Computed values

hybrid DFT (HSE06) predicts that a germanium-on-arsenic antisite (Ge_As) in Na₈GeAs₄ (Fd3̄m) has a (+1/0) thermodynamic transition level above the valence band edge of 0.32 eV and a (+1/0) thermodynamic transition level below the conduction band edge of 0.39 eV.
hybrid DFT (HSE06) predicts that phosphorus substituting for selenium (P_Se) in GeAsSe (C2/m) has a (0/-1) thermodynamic transition level above the valence band edge of 0.86 eV and a (0/-1) thermodynamic transition level below the conduction band edge of 0.22 eV.
HSE06 with a spin-orbit shift gives 1L-BiBrTe/1L-MoSi₂N₄ a computed band gap of MoSi₂N₄ of 2.396 eV and a computed band gap of BiBrTe of 1.226 eV.
r2SCAN + SOC gives BaLaAgSeS2 (Cmcm) an undoped a-axis Seebeck coefficient at 900 K of -521 uV/K and an intrinsic b-axis thermopower at 900 K of -554 uV/K.
hybrid DFT (HSE06) gives the silver plutonium sulfide AgPu₂S₄ (Fd3̄m) a computed energy band gap of 0.3 eV.
hybrid DFT (HSE06) predicts that substitutional molybdenum on the indium site in indium-gallium-zinc-oxygen glass (14.3 at.% In, 14.3 at.% Ga, 14.3 at.% Zn and 57.1 at.% O) (averaged over sites) (remark: this method failed its lab check; a learned potential made the glass; often metastable) has a (+2/+1) thermodynamic transition level above the valence band edge of 2.57 eV, a (+2/+1) thermodynamic transition level below the conduction band edge of 0.12 eV, a (+1/0) thermodynamic transition level above the valence band edge of 3.26 eV, a (+1/0) thermodynamic transition level below the conduction band edge of -0.57 eV, a (+2/0) thermodynamic transition level above the valence band edge of 2.91 eV and a (+2/0) thermodynamic transition level below the conduction band edge of -0.22 eV.
DD-RSH-CAM predicts that niobium substituting for tin (Nb_Sn) in chalcopyrite zinc tin antimonide has a (0/-1) thermodynamic transition level above the valence band edge of 0.19 eV and a (0/-1) thermodynamic transition level below the conduction band edge of 0.46 eV.
r2SCAN+rVV10 predicts that BaAg₂GeSeS₃ (P1) has a root mean square displacement (RMSD) of Ag along the crystallographic a axis at 298 K of 0.167 Å, a root-mean-square displacement of silver atoms along b at 298 K of 0.168 Å, a u_rms of Ag along c at 298 K of 0.179 Å, a root mean square displacement (RMSD) of Ba along the crystallographic a axis at 298 K of 0.115 Å, a root-mean-square displacement of barium atoms along b at 298 K of 0.114 Å and a u_rms of Ba along c at 298 K of 0.108 Å.